cubic tin(II) oxide (space group F$\bar{4}$3m, #216) | MACE-MPA-0 (machine-learned potential) (remark: doubtful: it includes the strain energy of another functional's geometry) | energy relative to the Cmc21 structure: 378.2 meV/atom